{"compound": "monoclinic AuIrS4", "space_group": "P2/m", "system": "+0.75% biaxial strain in the (001) plane", "method": "HSE", "calculated minimum direct band gap [eV]": 1.616, "reciprocal of the direction-averaged inverse hole effective mass [m_e]": 0.630, "strain energy [meV/atom]": 1.393, "mean in-plane stress σ_∥ (positive = tensile) [GPa]": 1.561}
{"compound": "ScIn2AlN4", "space_group": "I4/mmm", "method": "r²SCAN", "calculated minimum direct band gap [eV]": 2.072}
{"compound": "monoclinic Be2BiP3Si2", "space_group": "C2", "method": "HSE", "calculated minimum direct band gap [eV]": 1.280, "reciprocal of the direction-averaged inverse hole effective mass [m_e]": 0.343}
{"compound": "tetragonal GeLi2RaSe4", "space_group": "I-42m", "method": "DD-r2SCANH", "calculated minimum direct band gap [eV]": 2.943}